r2SCAN+rVV10 run on adsorbed Ir monomer on compressively strained W(110) (3%, biaxial) (remark: this method missed its lab check on metal adatoms) finished: energy change on adsorbing an isolated atom on the surface (negative if bound) = -7.735 eV
r2SCAN+rVV10 run on isolated Ru adatom on Cu(100) with 25% Ni in the top layer (remark: this method missed its lab check on metal adatoms; the added element's arrangement is assumed) finished: energy change on adsorbing an isolated atom on the surface (negative if bound) = -4.302 eV